Relaxed structures from a DFT study of H on O's site in MgZnO2 (Pmc21)

They can include metastable forms and reference structures, such as a clean host or a free molecule. Learned potentials proposed many of the starting structures, and made any amorphous part.

A periodic cell (HMg16O31Zn16, charge +1), relaxed in r2SCAN:
64
Lattice="-6.5291 5.614 5.1527 -6.5291 5.614 -5.1527 -6.5291 -5.614 5.1527" pbc="T T T"
Mg -6.529 4.524 -2.628
O -8.168 3.761 -1.984
O -4.892 3.761 -1.984
O -9.754 6.525 -1.971
Mg -9.8 0.961 0.005
Mg -6.53 0.967 0.013
Mg -3.26 0.961 0.005
Zn -8.186 3.74 0.009
Zn -4.875 3.741 0.009
Zn -11.435 3.752 0.004
Mg -13.058 6.577 0.006
Mg -9.807 6.571 0.006
Zn -11.42 9.362 -0.012
O -11.453 1.85 0.601
O -8.171 1.861 0.598
O -4.889 1.862 0.598
O -13.059 4.704 0.61
O -9.805 4.701 0.612
O -6.53 4.7 0.564
O -11.43 7.486 0.593
O -13.059 10.338 0.599
Mg -9.79 -0.961 2.572
Mg -6.53 -0.959 2.582
Mg -3.271 -0.961 2.572
Zn -14.717 1.893 2.559
Zn -11.403 1.891 2.56
Zn -8.165 1.857 2.584
Zn -4.894 1.857 2.584
Mg -6.53 4.624 2.556
Mg -16.319 4.655 2.584
Mg -13.059 4.676 2.578
Mg -9.8 4.655 2.584
Zn -14.698 7.471 2.581
Zn -11.421 7.471 2.582
H -13.058 1.063 3.102
O -8.163 -1.863 3.17
O -4.897 -1.863 3.17
O -9.834 0.912 3.182
O -6.53 0.913 3.184
O -14.675 3.737 3.164
O -11.442 3.736 3.164
O -8.167 3.745 3.158
O -4.893 3.745 3.157
O -16.324 6.527 3.188
O -13.059 6.541 3.191
O -9.793 6.526 3.188
Mg -6.53 -4.658 5.083
Zn -8.17 3.748 5.141
Zn -8.154 -1.861 5.157
Mg -9.782 0.957 5.159
Zn -14.693 3.772 5.16
Zn -11.426 3.771 5.159
Mg -13.059 0.976 5.343
O -14.707 1.877 5.724
O -11.411 1.876 5.724
O -8.159 1.872 5.745
O -8.136 -3.764 5.753
O -9.785 -0.913 5.765
O -16.328 4.706 5.755
O -13.059 4.704 5.761
O -9.79 4.706 5.755
Zn -14.714 1.879 7.731
Zn -11.404 1.878 7.731
O -13.059 0.905 8.26

A periodic cell (HMg16O31Zn16, charge -1), relaxed in r2SCAN with forces of up to 0.21 eV/Å left:
64
Lattice="-6.5291 5.614 5.1527 -6.5291 5.614 -5.1527 -6.5291 -5.614 5.1527" pbc="T T T"
Mg -9.786 4.707 -2.573
Mg -6.479 4.682 -2.545
O -4.886 3.638 -2.049
O -8.143 3.783 -2.003
O -9.754 6.583 -2.001
Zn -4.942 3.814 -0.053
Mg -6.546 0.976 -0.026
Mg -3.304 0.988 -0.01
Zn -11.461 3.733 0.032
Zn -8.194 3.762 -0.01
Mg -9.783 6.581 -0.03
Zn -11.435 9.36 0.004
Mg -9.816 0.966 0.077
O -11.44 7.46 0.541
O -11.464 1.857 0.626
O -8.161 1.891 0.558
O -4.932 1.91 0.562
O -13.085 4.716 0.598
O -9.822 4.705 0.6
O -6.596 4.706 0.643
O -13.061 10.324 0.627
Zn -11.44 7.404 2.529
Mg -9.824 -0.931 2.585
Mg -6.544 -0.928 2.581
Zn -14.455 1.817 2.589
Zn -8.136 1.902 2.553
Zn -4.859 1.903 2.557
Mg -13.095 4.62 2.572
Mg -9.827 4.605 2.577
Mg -6.555 4.687 2.604
Zn -14.718 7.487 2.568
Zn -11.772 1.749 2.665
O -9.752 0.978 3.068
O -8.179 -1.836 3.164
O -4.897 -1.812 3.19
O -6.506 0.95 3.166
O -11.462 3.701 3.179
O -14.752 3.779 3.151
O -8.168 3.773 3.191
O -4.921 3.785 3.166
O -13.091 6.505 3.155
O -9.808 6.485 3.167
O -16.338 6.563 3.24
H -11.877 0.244 3.877
Mg -9.896 0.993 5.045
Mg -6.569 0.968 5.137
Zn -14.711 3.745 5.124
Mg -6.58 -4.631 5.185
Zn -8.212 -1.829 5.168
Mg -13.017 0.969 5.205
Zn -11.45 3.792 5.162
Zn -8.179 3.763 5.18
O -8.224 -3.705 5.684
O -9.841 -0.858 5.742
O -8.222 1.865 5.723
O -14.68 1.863 5.756
O -11.438 1.949 5.824
O -16.339 4.688 5.763
O -13.089 4.727 5.76
O -9.812 4.731 5.761
Mg -9.826 -0.911 7.72
Zn -14.722 1.885 7.752
Zn -11.431 1.905 7.795
O -13.075 0.945 8.359

A periodic cell (HMg16O31Zn16, charge +1), relaxed in r2SCAN with forces of up to 0.13 eV/Å left:
64
Lattice="-6.5291 5.614 5.1527 -6.5291 5.614 -5.1527 -6.5291 -5.614 5.1527" pbc="T T T"
Mg -6.523 4.642 -2.576
O -4.894 3.75 -1.986
O -8.161 3.75 -1.996
O -9.792 6.513 -1.964
Mg -9.691 0.907 -0.024
Mg -6.514 0.965 0.003
Mg -3.274 0.965 0.003
Zn -4.893 3.749 0.001
Zn -11.423 3.788 -0.003
Zn -8.144 3.754 -0.012
Mg -13.054 6.559 0.008
Mg -9.792 6.56 0.007
Zn -11.423 9.333 -0.014
O -8.154 1.874 0.595
O -4.894 1.87 0.598
O -13.047 4.668 0.61
O -9.799 4.669 0.611
O -6.527 4.716 0.59
O -11.423 7.461 0.593
O -13.04 10.314 0.606
H -11.423 1.996 0.661
Mg -9.793 -0.972 2.577
Mg -6.523 -0.964 2.571
Mg -3.264 -0.965 2.572
Zn -14.717 1.879 2.587
Zn -11.423 1.883 2.629
Zn -8.128 1.878 2.587
Zn -4.894 1.862 2.586
Mg -13.069 4.664 2.586
Mg -9.776 4.665 2.588
Mg -6.518 4.658 2.562
Zn -14.687 7.482 2.568
Zn -11.422 7.479 2.583
O -13.04 0.928 3.124
O -9.805 0.929 3.126
O -11.423 3.752 3.133
O -8.154 -1.863 3.156
O -4.894 -1.89 3.193
O -6.524 0.899 3.189
O -14.698 3.759 3.169
O -8.146 3.759 3.169
O -4.893 3.751 3.157
O -16.338 6.537 3.194
O -13.063 6.53 3.183
O -9.781 6.531 3.182
Mg -6.625 -4.709 5.129
Zn -8.174 -1.861 5.14
Mg -13.057 0.961 5.121
Mg -9.789 0.962 5.122
Zn -11.423 3.761 5.143
Zn -14.687 3.738 5.156
Zn -8.159 3.737 5.156
O -8.162 -3.741 5.747
O -9.789 -0.897 5.744
O -14.683 1.852 5.732
O -11.423 1.867 5.704
O -8.163 1.852 5.733
O -16.335 4.701 5.759
O -13.054 4.7 5.75
O -9.791 4.7 5.751
Mg -9.799 -0.956 7.715
Zn -14.686 1.869 7.72
Zn -11.423 1.861 7.684
O -13.036 0.922 8.348

A periodic cell (HMg16O31Zn16, charge -1), relaxed in r2SCAN with forces of up to 0.22 eV/Å left:
64
Lattice="-6.5291 5.614 5.1527 -6.5291 5.614 -5.1527 -6.5291 -5.614 5.1527" pbc="T T T"
Mg -6.496 4.72 -2.633
Mg -9.784 4.683 -2.548
O -8.124 3.778 -2.005
O -4.896 3.764 -1.998
O -9.794 6.569 -1.976
Mg -6.528 0.951 -0.006
Mg -3.265 0.95 -0.006
Zn -8.181 3.764 -0.007
Zn -4.897 3.757 -0.007
Mg -13.051 6.596 -0.001
Mg -9.801 6.596 -0.001
Zn -11.426 9.422 0.012
Mg -13.026 0.966 0.054
Mg -9.826 0.966 0.052
Zn -11.427 3.503 0.073
O -13.148 10.267 0.538
O -8.16 1.864 0.578
O -4.896 1.87 0.578
O -13.052 4.733 0.57
O -9.799 4.731 0.57
O -6.527 4.701 0.614
O -11.425 7.524 0.586
H -11.425 0.479 1.293
Zn -11.426 1.863 2.324
Mg -9.826 -0.894 2.519
Mg -13.031 4.65 2.532
Mg -9.819 4.651 2.532
Mg -6.536 -0.93 2.605
Zn -14.69 1.889 2.573
Zn -8.161 1.888 2.574
Zn -4.896 1.893 2.572
Mg -16.314 4.682 2.592
Mg -6.537 4.683 2.592
Zn -14.691 7.496 2.59
Zn -11.425 7.492 2.577
O -8.197 -1.835 3.146
O -14.671 3.772 3.137
O -8.18 3.773 3.137
O -4.896 -1.802 3.166
O -13.074 0.966 3.191
O -9.777 0.966 3.192
O -6.527 0.956 3.177
O -11.425 3.722 3.176
O -4.896 3.777 3.163
O -16.33 6.547 3.225
O -13.053 6.525 3.173
O -9.796 6.525 3.173
Zn -8.141 -1.849 5.144
Mg -13.042 0.959 5.149
Mg -9.809 0.959 5.15
Zn -14.623 3.72 5.128
Zn -8.227 3.72 5.128
Zn -11.426 3.729 5.154
O -8.163 -3.75 5.731
O -16.232 4.653 5.69
O -9.796 -0.914 5.766
O -14.673 1.851 5.752
O -11.425 1.858 5.789
O -8.178 1.851 5.752
O -13.038 4.706 5.776
O -9.812 4.705 5.775
Zn -14.687 1.883 7.743
Zn -11.425 1.931 7.783
O -13.048 0.934 8.379

A periodic cell (HMg16O31Zn16, charge +1), relaxed in r2SCAN with forces of up to 0.11 eV/Å left:
64
Lattice="-6.5291 5.614 5.1527 -6.5291 5.614 -5.1527 -6.5291 -5.614 5.1527" pbc="T T T"
Mg -6.511 4.565 -2.653
Mg -9.771 4.652 -2.582
O -8.133 3.758 -1.998
O -4.887 3.759 -2.001
O -9.709 6.527 -1.995
Mg -9.767 0.946 0.017
Mg -3.247 0.944 0.02
Mg -6.509 0.954 0.017
Zn -8.153 3.733 -0.003
Zn -4.865 3.736 -0.006
Zn -11.41 3.757 0.02
Mg -13.04 6.57 -0.005
Mg -9.778 6.569 -0.011
Zn -11.386 9.346 0.004
O -11.435 1.842 0.559
O -8.146 1.855 0.596
O -4.87 1.857 0.595
O -13.038 4.703 0.611
O -9.771 4.696 0.604
O -6.509 4.652 0.617
O -11.408 7.468 0.591
O -13.04 10.342 0.551
Zn -14.638 1.865 2.537
Zn -11.449 1.858 2.531
Mg -9.777 -0.96 2.569
Mg -6.511 -0.963 2.575
Zn -8.165 1.836 2.578
Zn -4.859 1.84 2.578
Mg -6.513 4.535 2.603
Mg -16.293 4.639 2.577
Mg -9.787 4.637 2.577
Mg -13.039 4.664 2.578
Zn -14.66 7.465 2.576
Zn -11.418 7.466 2.579
H -13.04 1.061 2.989
O -14.655 3.712 3.148
O -11.427 3.71 3.145
O -8.148 -1.849 3.182
O -4.873 -1.848 3.182
O -9.845 0.913 3.16
O -6.51 0.912 3.173
O -8.171 3.717 3.174
O -4.852 3.72 3.174
O -16.277 6.504 3.203
O -13.039 6.524 3.198
O -9.801 6.503 3.205
Mg -6.505 -4.658 5
Mg -9.773 0.951 5.139
Zn -11.413 3.749 5.137
Zn -14.666 3.753 5.138
Zn -8.138 -1.858 5.173
Zn -8.164 3.731 5.155
O -8.107 -3.776 5.706
O -8.143 1.853 5.741
O -9.776 -0.916 5.758
Mg -13.043 0.959 5.783
O -14.714 1.882 5.758
O -11.368 1.879 5.754
O -16.298 4.693 5.758
O -13.038 4.689 5.756
O -9.782 4.688 5.757
Zn -14.779 1.909 7.766
Zn -11.299 1.91 7.761
O -13.039 0.896 8.113

A periodic cell (HMg40O79Zn40, charge +1), relaxed in r2SCAN:
160
Lattice="13.0582 0 0 6.5291 5.614 -10.3053 6.5291 11.228 5.1527" pbc="T T T"
Mg 6.529 4.513 -7.783
Mg 9.801 4.654 -7.742
Mg 13.057 4.658 -7.737
Mg 16.314 4.652 -7.742
Zn 8.201 7.516 -7.743
Zn 11.428 7.486 -7.732
Zn 14.684 7.484 -7.731
Zn 17.91 7.515 -7.743
Mg 9.794 10.278 -7.727
Mg 13.057 10.269 -7.742
Mg 16.319 10.277 -7.726
Mg 19.586 10.291 -7.73
H 6.529 6.669 -7.192
O 9.759 6.529 -7.126
O 13.056 6.532 -7.13
O 16.354 6.528 -7.125
O 11.421 9.363 -7.145
O 14.692 9.361 -7.144
O 17.967 9.352 -7.138
O 21.205 9.353 -7.138
O 13.054 12.138 -7.13
O 16.316 12.145 -7.129
O 19.582 12.15 -7.123
O 22.848 12.146 -7.129
Zn 11.437 3.749 -5.162
Zn 14.681 3.747 -5.16
Mg 13.057 6.57 -5.154
Zn 11.428 9.363 -5.15
Mg 13.057 12.191 -5.158
Mg 16.318 12.198 -5.155
Mg 19.586 12.198 -5.151
Mg 22.853 12.199 -5.156
Zn 14.696 14.975 -5.179
Zn 17.951 14.978 -5.161
Zn 21.213 14.978 -5.161
Zn 24.47 14.976 -5.178
Zn 4.873 3.734 -5.139
Zn 8.189 3.736 -5.139
Mg 9.805 6.568 -5.146
Mg 16.309 6.566 -5.145
Zn 8.167 9.388 -5.137
Zn 14.681 9.362 -5.15
Zn 17.944 9.386 -5.136
Mg 6.528 6.586 -4.943
O 6.53 4.696 -4.582
O 8.174 7.489 -4.58
O 11.427 7.479 -4.572
O 14.687 7.478 -4.57
O 17.94 7.487 -4.58
O 9.798 10.323 -4.554
O 13.055 10.32 -4.55
O 16.313 10.321 -4.554
O 19.585 10.316 -4.553
O 11.43 13.106 -4.561
O 14.685 13.105 -4.56
O 17.951 13.098 -4.564
O 21.221 13.098 -4.564
O 16.314 15.93 -4.555
O 19.583 15.928 -4.554
O 22.853 15.929 -4.555
O 9.802 4.7 -4.549
O 13.059 4.701 -4.548
O 16.317 4.698 -4.549
O 13.056 15.944 -4.548
Zn 4.899 1.859 -2.57
Zn 8.168 1.859 -2.571
Zn 11.429 1.867 -2.599
Zn 14.696 1.866 -2.6
Mg 6.53 4.631 -2.582
Mg 9.8 4.651 -2.575
Mg 13.058 4.654 -2.577
Mg 16.317 4.651 -2.575
Zn 8.187 7.493 -2.561
Zn 11.43 7.491 -2.578
Zn 14.679 7.489 -2.576
Zn 17.925 7.493 -2.561
Mg 9.799 10.277 -2.579
Mg 13.059 10.279 -2.576
Mg 16.318 10.277 -2.578
Mg 19.587 10.276 -2.575
Zn 11.421 13.082 -2.573
Zn 14.704 13.083 -2.572
Zn 17.962 13.101 -2.574
Zn 21.222 13.101 -2.574
O 4.895 3.747 -1.994
O 8.164 3.747 -1.994
O 11.429 3.741 -1.984
O 14.688 3.741 -1.985
O 6.528 6.526 -2.034
O 9.8 6.525 -1.979
O 13.055 6.527 -1.977
O 16.312 6.525 -1.979
O 8.165 9.368 -2.001
O 11.428 9.37 -1.991
O 14.689 9.37 -1.991
O 17.952 9.368 -2.001
O 9.796 12.148 -1.975
O 16.328 12.149 -1.975
O 19.591 12.148 -1.984
O 13.062 12.157 -1.97
O 11.42 14.991 -1.983
O 14.696 14.992 -1.983
O 17.954 14.989 -1.995
O 21.219 14.989 -1.994
Mg 3.261 0.954 -0.01
Mg 6.53 0.957 0
Mg 9.798 0.954 -0.01
Mg 13.059 0.956 -0.048
Zn 4.895 3.744 0
Zn 8.168 3.743 -0.001
Zn 11.431 3.751 -0.002
Zn 14.688 3.751 -0.003
Mg 6.53 6.567 -0.035
Mg 9.8 6.566 -0.003
Mg 13.058 6.573 -0.005
Mg 16.317 6.566 -0.002
Zn 8.17 9.359 -0.006
Zn 11.433 9.358 0.002
Zn 14.694 9.358 0.002
Zn 17.957 9.359 -0.005
Mg 9.795 12.181 -0.003
Mg 13.062 12.184 0.004
Mg 16.329 12.183 -0.003
Mg 19.591 12.186 -0.014
O 11.447 1.849 0.611
O 1.613 1.85 0.611
O 4.889 1.858 0.589
O 8.171 1.857 0.589
O 3.259 4.689 0.605
O 6.531 4.696 0.584
O 9.802 4.69 0.606
O 13.059 4.695 0.607
O 8.159 7.469 0.566
O 11.427 7.474 0.586
O 14.689 7.474 0.586
O 17.958 7.469 0.565
O 9.797 10.311 0.596
O 13.062 10.313 0.601
O 16.328 10.311 0.596
O 19.592 10.311 0.581
O 11.428 13.088 0.589
O 14.696 13.09 0.588
O 17.96 13.095 0.573
O 21.222 13.093 0.573
Mg 6.529 10.262 2.547
Zn 4.896 7.473 2.559
Zn 8.151 7.474 2.559
Zn 11.419 7.489 2.575
Zn 14.685 7.489 2.575
Mg 9.791 10.269 2.566
Mg 13.058 10.271 2.574
Mg 16.325 10.269 2.566
O 8.156 9.36 3.149
O 17.959 9.36 3.149
O 11.422 9.37 3.159
O 14.693 9.37 3.159
O 9.788 12.142 3.176
O 13.062 12.145 3.18
O 16.335 12.142 3.176
O 19.59 12.137 3.152

A periodic cell (HMg40O79Zn40, charge +1), relaxed in r2SCAN:
160
Lattice="13.0582 0 0 6.5291 5.614 -10.3053 6.5291 11.228 5.1527" pbc="T T T"
Mg 6.528 4.559 -7.789
Mg 9.794 4.655 -7.755
Mg 16.322 4.655 -7.756
Mg 13.058 10.265 -7.783
Mg 13.058 4.656 -7.746
Zn 8.153 7.488 -7.746
Zn 11.423 7.476 -7.742
Zn 14.693 7.475 -7.742
Zn 17.963 7.489 -7.747
Mg 9.788 10.26 -7.73
Mg 16.327 10.26 -7.729
Mg 19.586 10.28 -7.738
H 6.53 6.675 -7.322
O 11.428 9.359 -7.167
O 14.686 9.358 -7.166
O 13.058 12.128 -7.16
O 16.313 12.139 -7.158
O 22.855 12.14 -7.159
O 9.75 6.532 -7.145
O 13.057 6.529 -7.142
O 16.367 6.531 -7.145
O 17.97 9.337 -7.147
O 21.202 9.337 -7.147
O 19.583 12.14 -7.132
Zn 4.879 3.736 -5.155
Zn 8.181 3.741 -5.157
Zn 11.433 3.749 -5.17
Zn 14.689 3.748 -5.171
Mg 9.8 6.567 -5.17
Mg 13.059 6.566 -5.168
Mg 16.315 6.566 -5.169
Zn 8.162 9.377 -5.152
Zn 11.435 9.363 -5.171
Zn 14.678 9.361 -5.169
Zn 17.95 9.377 -5.152
Mg 13.058 12.183 -5.186
Mg 16.317 12.195 -5.181
Mg 19.586 12.191 -5.161
Mg 22.856 12.195 -5.182
Zn 14.694 14.963 -5.197
Zn 17.951 14.978 -5.17
Zn 21.215 14.977 -5.17
Zn 24.476 14.964 -5.198
O 9.797 4.702 -4.559
O 13.061 4.696 -4.56
O 16.322 4.701 -4.558
O 11.427 7.476 -4.588
O 14.69 7.475 -4.585
O 17.915 7.498 -4.55
O 9.8 10.32 -4.578
O 13.057 10.318 -4.564
O 16.313 10.32 -4.577
O 19.586 10.312 -4.557
O 11.432 13.096 -4.583
O 14.683 13.096 -4.583
O 17.95 13.093 -4.584
O 21.223 13.093 -4.584
O 13.056 15.932 -4.567
O 16.309 15.92 -4.568
O 19.585 15.923 -4.563
O 22.861 15.919 -4.57
O 6.53 4.658 -4.535
Mg 6.528 6.579 -4.52
O 8.2 7.498 -4.55
Zn 4.885 1.832 -2.59
Zn 8.174 1.836 -2.589
Zn 11.424 1.859 -2.609
Zn 14.694 1.859 -2.608
Mg 9.806 4.64 -2.585
Mg 13.058 4.647 -2.589
Mg 16.311 4.641 -2.585
Zn 11.442 7.486 -2.595
Zn 14.67 7.487 -2.591
Mg 9.809 10.293 -2.602
Mg 13.058 10.278 -2.593
Mg 16.308 10.294 -2.601
Mg 19.587 10.288 -2.583
Zn 11.428 13.096 -2.596
Zn 14.691 13.097 -2.597
Zn 17.954 13.109 -2.595
Zn 21.224 13.108 -2.594
Mg 6.529 4.544 -2.543
Zn 8.271 7.534 -2.534
Zn 17.84 7.533 -2.535
O 6.527 6.522 -2.194
O 4.871 3.718 -1.991
O 8.187 3.72 -1.988
O 11.433 3.733 -1.993
O 14.684 3.733 -1.995
O 9.823 6.51 -1.968
O 13.056 6.52 -1.985
O 16.29 6.51 -1.967
O 8.171 9.394 -2.002
O 11.426 9.367 -2.007
O 14.691 9.368 -2.006
O 17.945 9.393 -2.001
O 9.8 12.159 -1.992
O 13.06 12.155 -1.986
O 16.319 12.16 -1.993
O 19.589 12.16 -1.998
O 11.429 14.998 -1.995
O 14.686 14.999 -1.996
O 17.95 14.993 -2.006
O 21.224 14.992 -2.006
Mg 13.059 0.948 -0.056
Mg 6.529 6.56 -0.131
Mg 3.256 0.948 -0.017
Mg 9.803 0.947 -0.018
Mg 6.529 0.951 -0.012
Zn 4.88 3.73 -0.002
Zn 8.18 3.729 0.002
Zn 11.434 3.74 -0.007
Zn 14.684 3.742 -0.009
Mg 9.809 6.552 0.005
Mg 13.058 6.57 -0.012
Mg 16.31 6.553 0.007
Zn 8.17 9.366 -0.006
Zn 11.432 9.358 -0.014
Zn 14.695 9.359 -0.013
Zn 17.955 9.367 -0.006
Mg 9.796 12.181 -0.021
Mg 13.062 12.184 -0.012
Mg 16.325 12.184 -0.021
Mg 19.59 12.19 -0.023
O 6.529 4.704 0.53
O 8.145 7.457 0.514
O 17.973 7.458 0.515
O 1.613 1.846 0.594
O 4.889 1.847 0.579
O 8.171 1.846 0.58
O 11.446 1.845 0.594
O 3.254 4.68 0.605
O 9.806 4.68 0.606
O 13.059 4.694 0.6
O 11.429 7.475 0.579
O 14.689 7.475 0.577
O 9.798 10.31 0.585
O 13.062 10.311 0.585
O 16.326 10.313 0.585
O 19.591 10.313 0.571
O 11.426 13.085 0.573
O 14.696 13.089 0.574
O 17.956 13.094 0.561
O 21.224 13.092 0.561
Zn 4.909 7.462 2.521
Zn 8.147 7.465 2.519
Mg 6.53 10.258 2.539
Zn 11.424 7.483 2.568
Zn 14.682 7.483 2.567
Mg 9.793 10.259 2.555
Mg 13.058 10.264 2.558
Mg 16.323 10.258 2.555
O 8.157 9.345 3.124
O 17.96 9.345 3.123
O 11.425 9.364 3.149
O 14.691 9.364 3.149
O 19.588 12.13 3.14
O 9.78 12.128 3.168
O 13.059 12.138 3.167
O 16.337 12.128 3.167

A periodic cell (HMg16O31Zn16, charge +1), relaxed in HSE06 with forces of up to 0.12 eV/Å left:
64
Lattice="-6.5291 5.614 5.1527 -6.5291 5.614 -5.1527 -6.5291 -5.614 5.1527" pbc="T T T"
Mg -6.53 4.51 -2.636
O -8.166 3.762 -1.985
O -4.894 3.761 -1.985
O -9.758 6.531 -1.976
Mg -9.797 0.957 0.004
Mg -6.53 0.964 0.012
Mg -3.263 0.956 0.004
Zn -8.182 3.736 0.008
Zn -4.878 3.736 0.008
Zn -11.434 3.754 0.005
Mg -13.059 6.577 0.005
Mg -9.807 6.569 0.004
Zn -11.417 9.357 -0.012
O -11.45 1.852 0.6
O -8.17 1.863 0.599
O -4.89 1.863 0.598
O -13.059 4.702 0.606
O -9.8 4.697 0.607
O -6.53 4.698 0.568
O -11.429 7.486 0.595
O -13.059 10.33 0.595
Zn -14.739 1.913 2.55
Mg -9.789 -0.959 2.57
Mg -6.53 -0.957 2.58
Mg -3.271 -0.959 2.571
Zn -11.38 1.912 2.55
Zn -8.161 1.861 2.582
Zn -4.899 1.862 2.581
Mg -6.53 4.626 2.563
Mg -16.323 4.661 2.58
Mg -13.059 4.677 2.576
Mg -9.795 4.66 2.58
Zn -14.697 7.473 2.581
Zn -11.421 7.473 2.581
H -13.058 1.02 3.126
O -8.163 -1.862 3.172
O -4.897 -1.862 3.172
O -9.831 0.917 3.177
O -6.53 0.916 3.182
O -14.68 3.744 3.166
O -11.439 3.744 3.166
O -8.166 3.745 3.16
O -4.894 3.745 3.16
O -16.324 6.532 3.184
O -13.059 6.544 3.187
O -9.794 6.532 3.184
Mg -6.53 -4.659 5.09
Zn -8.172 3.744 5.141
Zn -8.155 -1.86 5.157
Mg -9.782 0.955 5.157
Zn -14.692 3.766 5.16
Zn -11.426 3.766 5.16
Mg -13.059 0.974 5.378
O -14.705 1.873 5.729
O -11.413 1.873 5.729
O -8.16 1.872 5.748
O -8.14 -3.762 5.752
O -9.789 -0.917 5.759
O -16.327 4.7 5.752
O -13.059 4.699 5.757
O -9.792 4.7 5.753
Zn -14.715 1.883 7.734
Zn -11.402 1.883 7.734
O -13.059 0.912 8.262

A periodic cell (HMg16O31Zn16, net moment 1 μB), relaxed in HSE06:
64
Lattice="-6.5291 5.614 5.1527 -6.5291 5.614 -5.1527 -6.5291 -5.614 5.1527" pbc="T T T"
Mg -6.527 4.512 -2.633
O -8.167 3.765 -1.989
O -4.887 3.765 -1.99
O -9.743 6.535 -1.98
Mg -9.794 0.96 -0.002
Mg -6.527 0.968 0.009
Mg -3.258 0.963 0.004
Zn -8.178 3.74 0.003
Zn -4.877 3.741 0.003
Zn -11.429 3.762 0.001
Mg -13.056 6.58 0.004
Mg -9.801 6.575 -0.003
Zn -11.416 9.365 -0.011
O -11.446 1.857 0.591
O -8.169 1.865 0.595
O -4.886 1.866 0.596
O -13.055 4.707 0.605
O -9.796 4.707 0.604
O -6.528 4.703 0.571
O -11.424 7.489 0.587
O -13.057 10.343 0.597
Zn -11.38 1.921 2.542
Mg -9.786 -0.952 2.57
Mg -6.527 -0.95 2.58
Mg -3.268 -0.953 2.568
Zn -14.708 1.91 2.551
Zn -8.158 1.863 2.58
Zn -4.89 1.864 2.58
Mg -6.526 4.626 2.562
Mg -13.056 4.681 2.573
Mg -9.791 4.668 2.576
Zn -14.694 7.473 2.578
Zn -11.417 7.473 2.578
H -13.068 1.033 3.118
O -8.16 -1.856 3.167
O -4.894 -1.856 3.166
O -9.836 0.922 3.175
O -6.525 0.919 3.183
O -14.675 3.749 3.162
O -8.165 3.749 3.157
O -4.89 3.749 3.159
O -11.435 3.75 3.162
O -16.326 6.53 3.181
O -13.056 6.543 3.188
O -9.785 6.534 3.185
Mg -6.526 -4.653 5.079
Zn -8.167 3.75 5.139
Zn -8.153 -1.855 5.156
Mg -9.782 0.96 5.153
Zn -14.69 3.779 5.155
Zn -11.422 3.779 5.156
Mg -13.056 0.976 5.376
O -8.133 -3.758 5.746
O -14.701 1.882 5.72
O -11.412 1.883 5.719
O -8.159 1.875 5.74
O -9.787 -0.909 5.757
O -16.325 4.709 5.755
O -13.056 4.707 5.761
O -9.786 4.709 5.753
Mg -9.791 -0.953 7.728
Zn -14.715 1.889 7.728
Zn -11.398 1.887 7.728
O -13.056 0.914 8.252

A periodic cell (HMg16O31Zn16, charge -1), relaxed in HSE06 with forces of up to 0.11 eV/Å left:
64
Lattice="-6.5291 5.614 5.1527 -6.5291 5.614 -5.1527 -6.5291 -5.614 5.1527" pbc="T T T"
Mg -9.779 4.709 -2.572
Mg -6.473 4.688 -2.537
O -4.884 3.636 -2.049
O -8.136 3.784 -1.996
O -9.767 6.582 -1.999
Zn -4.942 3.816 -0.054
Mg -6.546 0.977 -0.024
Mg -3.307 0.986 -0.011
Zn -11.458 3.747 0.025
Zn -8.195 3.756 -0.003
Mg -9.78 6.582 -0.029
Zn -11.434 9.361 0.008
Mg -9.819 0.963 0.067
O -11.438 7.461 0.545
O -11.459 1.869 0.608
O -8.166 1.883 0.562
O -4.933 1.912 0.566
O -13.088 4.719 0.593
O -9.819 4.708 0.601
O -13.063 10.32 0.63
O -6.599 4.692 0.659
Zn -11.436 7.406 2.532
Mg -9.827 -0.926 2.587
Mg -6.542 -0.927 2.575
Zn -14.487 1.832 2.576
Zn -11.759 1.783 2.644
Zn -8.156 1.897 2.558
Zn -4.87 1.902 2.56
Mg -13.097 4.625 2.57
Mg -9.821 4.612 2.577
Mg -6.556 4.679 2.617
Zn -14.72 7.488 2.568
O -9.773 0.981 3.075
O -8.178 -1.834 3.151
O -4.894 -1.808 3.184
O -6.518 0.95 3.163
O -11.458 3.722 3.179
O -14.754 3.79 3.152
O -8.173 3.768 3.196
O -4.919 3.781 3.173
O -13.09 6.511 3.154
O -9.805 6.489 3.164
O -16.34 6.565 3.23
H -11.853 0.209 3.898
Mg -9.893 0.985 5.05
Mg -6.567 0.971 5.135
Zn -14.705 3.738 5.122
Mg -6.578 -4.63 5.192
Zn -8.209 -1.833 5.152
Mg -13.013 0.954 5.215
Zn -11.448 3.784 5.159
Zn -8.182 3.76 5.183
O -8.229 -3.705 5.672
O -9.835 -0.867 5.743
O -8.22 1.863 5.726
O -14.675 1.858 5.759
O -11.437 1.943 5.82
O -16.334 4.686 5.762
O -13.085 4.726 5.754
O -9.813 4.729 5.761
Mg -9.829 -0.911 7.72
Zn -14.714 1.883 7.755
Zn -11.432 1.91 7.791
O -13.07 0.94 8.36
